Computed values

compound, symmetry, case, expt., method, result
WAl2, Cmmm, -, -, r2SCAN, mass per unit volume 8.792 g/cm³; average nearest-neighbor distance 2.643 Å; unit cell dimension a 4.082 Å; b-axis lattice constant 11.85 Å; c-axis length 3.713 Å; average nearest-neighbor distance at the 10-coordinate W site 2.723 Å
Zr2CN, R-3m, -, -, PBEsol, lowest optical-branch frequency at the BZ center (negative for an imaginary mode) 172.7 cm^-1
Si-II, -, "ε_[110] = -2.4%, uniaxial", unstrained Si (Fd-3m): band gap = 1.11 eV (300 K), r2SCAN, calculated bandgap 0.0 eV
Pb2SrIrO6, No. 225, -, -, CHGNet 0.3.0 (machine-learned potential), volume 16 Å3/atom